CuBiSeO (space group P4/nmm) | PBE | lattice constant a 3.955 Å | lattice constant c 9.098 Å | density 8.576 g/cm³ | mean distance to the nearest neighbour 2.440 Å | shortest distance between two atoms 2.351 Å [expt.: a = 3.921, c = 8.913 Å (298 K), density = 8.9 g/cm³ (298 K, theoretical density from cell)]
In3AsSb2 (space group P3m1), Pb substituting for In (next to 1 As and 3 Sb), 1 in 12 | PBEsol | lattice constant a 4.521 Å | lattice constant c 11.09 Å | mean distance from the doped site to its 4 nearest neighbours 2.870 Å | change in volume per atom 1.756 %
AlLiPI (space group R3m) | LDA | lattice constant a 4.193 Å | lattice constant c 19.45 Å
wurtzite InN (space group P63mc), C substituting for N, 5.56% C | PBE | lattice constant a 3.583 Å | lattice constant c 5.817 Å | mean distance from the doped site to its 4 nearest neighbours 2.190 Å | change in volume per atom 0.474 %
TiZrHfN3 (space group P3m1) | PBEsol | lattice constant a 3.137 Å | lattice constant c 7.636 Å
ordered PtGe0.25Si0.75 (space group Pm), indium atom occupying a silicon lattice site (site 3 of 3), 8.33% In | PBE | lattice constant a 5.737 Å | lattice constant b 3.667 Å | lattice constant c 6.099 Å | mean distance from the doped site to its 8 nearest neighbours 2.773 Å | change in volume per atom 1.791 %
CSi3 (space group Fmm2) | PBE | lattice constant a 3.400 Å | lattice constant b 8.892 Å | lattice constant c 8.318 Å
Cd3S2Se (space group Cm), phosphorus atom occupying a selenium lattice site (site 1 of 2), 1 in 6 | PBEsol | lattice constant a 15.51 Å | lattice constant b 4.122 Å | lattice constant c 9.957 Å | mean distance from the doped site to its 4 nearest neighbours 2.485 Å | change in volume per atom -0.753 %
A15 GaNb3 (space group Pm-3n), aluminum atom occupying a gallium lattice site, 12.5% Al | r2SCAN | lattice constant a 5.160 Å | mean distance from the doped site to its 12 nearest neighbours 2.886 Å | change in volume per atom -0.023 %
Hf3Zr2N5 (space group C2/m) | PBE | lattice constant a 10.71 Å | lattice constant b 3.221 Å | lattice constant c 7.921 Å | density 11.01 g/cm³ | mean distance to the nearest neighbour 2.262 Å | β of the conventional cell 119.6 °
ordered In0.25Ga0.75Se0.5S0.5 (space group P3m1), germanium atom occupying a gallium lattice site (next to 1 Ga and 3 S), 8.33% Ge | PBE+D3(BJ) | lattice constant a 3.768 Å | lattice constant c 15.95 Å | mean distance from the doped site to its 4 nearest neighbours 2.468 Å | change in volume per atom 1.151 %
Nb2PbSrO6 (space group P4/mmm), indium atom occupying a lead lattice site, 1 in 4 | PBE | lattice constant a 4.064 Å | lattice constant c 8.156 Å | mean distance from the doped site to its 12 nearest neighbours 2.955 Å | change in volume per atom -0.225 %
Pd3Zn (space group P63/mmc) | PBE | lattice constant a 5.551 Å | lattice constant c 4.505 Å
ordered Ga0.5Al0.5P0.75As0.25 (space group Amm2) | PBEsol | lattice constant a 3.897 Å | lattice constant b 7.792 Å | lattice constant c 11.01 Å
ZrTiN2 (space group P4/mmm) | PBE | lattice constant a 3.151 Å | lattice constant c 4.438 Å
ordered GaTe0.25Se0.75 (space group P3m1), bromine atom occupying a selenium lattice site (site 6 of 6), 1 in 18 | PBE+D3(BJ) | lattice constant a 3.874 Å | lattice constant c 32.07 Å | mean distance from the doped site to its 3 nearest neighbours 2.693 Å | change in volume per atom 0.363 %
L10 PtNi | PBEsol | lattice constant a 2.678 Å | lattice constant c 3.575 Å | density 16.43 g/cm³ | mean distance to the nearest neighbour 2.604 Å | shortest distance between two atoms 2.604 Å
Ge2Si2C (space group Cm), aluminum atom occupying a germanium lattice site (next to 4 Ge), 1 in 12 | PBE | lattice constant a 6.270 Å | lattice constant b 3.622 Å | lattice constant c 15.56 Å | mean distance from the doped site to its 4 nearest neighbours 2.398 Å | change in volume per atom -0.531 %
Nb3CN2 (space group P-6m2), antimony atom occupying a niobium lattice site (next to 6 N), 1 in 12 | PBEsol | lattice constant a 2.984 Å | lattice constant c 8.615 Å | mean distance from the doped site to its 6 nearest neighbours 2.379 Å | change in volume per atom 2.241 %
WNbSi4 (space group C2/m) | PBEsol | lattice constant a 8.614 Å | lattice constant b 3.228 Å | lattice constant c 6.465 Å | density 7.751 g/cm³ | mean distance to the nearest neighbour 2.631 Å | β of the conventional cell 111.9 °
Na2SiO3 (space group Cmc21), zinc atom occupying a sodium lattice site, 12.5% Zn | PBEsol | lattice constant a 10.45 Å | lattice constant b 6.102 Å | lattice constant c 4.877 Å | mean distance from the doped site to its 5 nearest neighbours 2.381 Å | change in volume per atom 0.295 %
Ti4Sb3 (space group I-43d), cadmium atom occupying an antimony lattice site, 1 in 12 | PBEsol | lattice constant a 8.099 Å | mean distance from the doped site to its 8 nearest neighbours 2.863 Å | change in volume per atom -0.246 %
Ga4In3P5As2 (space group Cm), tin atom occupying an indium lattice site (site 3 of 3), 11.1% Sn | PBE | lattice constant a 17.84 Å | lattice constant b 4.092 Å | lattice constant c 9.981 Å | mean distance from the doped site to its 4 nearest neighbours 2.612 Å | change in volume per atom 0.848 %
ZrTiSi4 (space group Amm2) | PBEsol | lattice constant a 3.605 Å | lattice constant b 3.592 Å | lattice constant c 14.02 Å
In4TeSeS2 (space group P3m1), Bi substituting for Te, 1 in 4 | PBE+D3(BJ) | lattice constant a 4.000 Å | lattice constant c 16.77 Å | mean distance from the doped site to its 3 nearest neighbours 2.924 Å | change in volume per atom -0.341 %
Sn2BiSb3Te8 (space group Pm) | rev-vdW-DF2 | lattice constant a 7.600 Å | lattice constant b 4.387 Å | lattice constant c 14.11 Å | density 6.576 g/cm³ | mean distance to the nearest neighbour 3.079 Å | β of the conventional cell 100.3 °
NbZrN2 (space group P-6m2), sulfur atom occupying a nitrogen lattice site, 1 in 18 | PBE | lattice constant a 3.094 Å | lattice constant c 5.634 Å | mean distance from the doped site to its 6 nearest neighbours 2.410 Å | change in volume per atom 2.738 %
ordered Sn0.125Si0.875C (space group F-43m), arsenic atom occupying a carbon lattice site (next to 4 Si), 3.12% As | r2SCAN | lattice constant a 8.956 Å | mean distance from the doped site to its 4 nearest neighbours 2.251 Å | change in volume per atom 2.153 %
In2Mg5 (space group C2/m), gallium atom occupying an indium lattice site (site 2 of 2), 12.5% Ga | PBE | lattice constant a 16.03 Å | lattice constant b 6.190 Å | lattice constant c 7.361 Å | mean distance from the doped site to its 10 nearest neighbours 2.970 Å | change in volume per atom -1.447 %
Ti4CN3 (space group P4/mmm), B substituting for N (site 2 of 2), 1 in 12 | PBE | lattice constant a 3.028 Å | lattice constant c 8.566 Å | mean distance from the doped site to its 6 nearest neighbours 2.155 Å | change in volume per atom 1.036 %
AlLi (space group R-3m), under +2% of biaxial strain in the (111) plane | PBEsol | lattice constant a 4.558 Å | lattice constant c 10.90 Å
Cu2YLaSb4 (space group P4mm) | PBEsol | lattice constant a 4.298 Å | lattice constant c 9.959 Å